Calculated properties

Compound & Symmetry & System & Method & Remark & Result & measured \\
\hline
InSc$_2$S$_4$ & No. 227 & - & DFT-r2SCAN & - & average volume per atom 22.6 Å^3/atom & - \\
Cu$_6$Th$_5$(101) surface & No. 65 & - & DFT-r2SCAN & - & γ$_{surf}$ 1.28 J/m² & - \\
SnTiO$_4$ & No. 65 & - & a search for hops corrected in HSE06 (with a learned potential, which alone relaxed some or all structures) & here with no correction for the supercell's size & HSE06 hybrid-functional diffusion barrier of oxygen vacancies along the easiest route 1.67 eV & - \\
cubic Mg$_2$Ge(331) surface & - & - & r2SCAN+rVV10 & - & γ$_{surf}$ 0.94 J/m² & - \\
InTiZrN(10$\bar{1}$0) surface & No. 164 & - & DFT-r2SCAN & - & γ$_{surf}$ 1.43 J/m² & - \\
GdCa$_2$O$_3$ & No. 164 & interstitial Co atom & DFT-r2SCAN & - & total magnetic moment of the cell with one extra Co atom relative to the pristine cell 1.66 μ_B & - \\
Ga$_3$Ta(112) surface & No. 139 & sites: 1 & RPA, on RPBE's structures & - & hydrogen adsorption energy in the random phase approximation -0.39 eV; adsorption energy of OH in the random phase approximation -0.86 eV; ΔE_H* − ΔE_OH* at the RPA level 0.47 eV & - \\
ordered Cd$_{0.8}$Zn$_{0.2}$Te & No. 160 & - & r2SCAN with spin-orbit coupling & - & r2SCAN spin splitting at the valence band maximum 0.000 meV; coefficient of the k-linear term in the valence-band-edge spin splitting calculated with r2SCAN 0.03 eV Å; Rashba-like share of the spin pattern at the top of the valence band (r2SCAN meta-GGA) 0.00 %; spin splitting at the bottom of the conduction band with the r2SCAN meta-GGA 0.000 meV; linear spin-splitting coefficient at the conduction band minimum (r2SCAN) 0.13 eV Å & - \\
Sr4Ag3Cd & Pmm2 & neutral Sr vacancy, Sr-rich & DFT-r2SCAN & - & E$_{form}$ 1.82 eV & - \\
CaAgGa & P-6m2 & - & DFT-r2SCAN & - & compression modulus 52 GPa & - \\
CdGeAsP & No. 24 & - & DD-r2SCANH with spin-orbit coupling & - & difference between the lowest direct and fundamental band gaps (E$_{dir}$ − E$_g$) in DD-r2SCANH 0.00 eV & - \\
NaGaTe2 & I4/mcm & - & DD-RSH-CAM with spin-orbit coupling & - & calculated bandgap energy 1.00 eV & - \\
Ag13Ga5 & Pm & - & r2SCAN+rVV10 & - & volumetric mass density 9.77 g/cm^3; ΔE vs. competing phases 1 meV/atom; cohesion energy 3.15 eV/atom; density of states at the Fermi level 0.23 per eV per atom & - \\
strontianite (SrCO$_3$) & No. 62 & non-spin-polarized & DFT-r2SCAN & - & volumetric mass density 3.80 g/cm^3; cohesion energy 6.05 eV/atom & SrCO3 (strontianite, Pnma): density = 3.7 g/cm³ (298 K) \\
ZnIn2SnSb4 & I-42m & interstitial O & the study of a defect (r2SCAN, against HSE06's band edges) & - & energy of formation of the defect with the Fermi energy at the gap centre, in the growth limit that favours it 1.67 eV; interstitial formation energy at mid-gap (elemental reference) -1.20 eV & - \\
ScLi$_3$O$_3$ & No. 148 & - & DFT-HSE06 & - & calculated bandgap energy 6.49 eV & - \\